First-principles data

| formula | symmetry | functional | remark | first plasmon energy Ep (best-conducting or mean polarisation) [eV] |
|---|---|---|---|---|
| Li6Ir7Al16 | Fm-3m, cubic | r²SCAN, for the best-conducting or the mean polarisation | above a zero of ε1 at 2.50 eV that is too damped to count | 18.80 |